Calculated properties

* SiF2I2* → SiFI2* + F* on the Si-terminated tetragonal WSi2(112) surface: harmonic transition-state theory on RPBE//rev-vdW-DF2 (remark: the surface itself rearranges; a lower path, on which other bonds change too, may exist) log10 of the reverse reaction rate per site in s⁻¹ at unit coverages and 300 °C -7.0
* Si3H8* fragmentation step giving SiH3SiH2* + SiH3* on a CoSi(100) slab with an Co/Si mixed termination: harmonic transition-state theory on r²SCAN+rVV10//rev-vdW-DF2 (remark: the same calculation in rev-vdW-DF2 missed its lab check on barriers; it probably has a faster way to split; the slab's lower magnetic state isn't used) log10 of the reverse reaction rate per site in s⁻¹ at unit coverages and 300 °C 5.2, log10 of the reactive sticking coefficient at 300 °C 0.0